| Crystal | Symmetry | System | Method | Surface energy per unit area [J m-2] |
|---|---|---|---|---|
| Ge1 N1 Ti2 | P6_3/mmc | (10-10) surface | r2SCAN | 1.47 |
| intermetallic Rh4Cu | R-3m | (0001) surface | r2SCAN | 1.94 |
| rock-salt InN | Fm-3m | (100) surface | r2SCAN | 1.00 |
| zinc blende manganese monotelluride | - | (100) surface | r2SCAN | 0.42 |